DFT-LDA gives a gallium-on-silicon substitution (10-fold site) in cobalt gold silicide Co2AuSi4 (R-3m, rhombohedral) (on 1 of 16 sublattice sites) a DOS within ~0.4 eV of E_F of 0.396 states/eV per atom.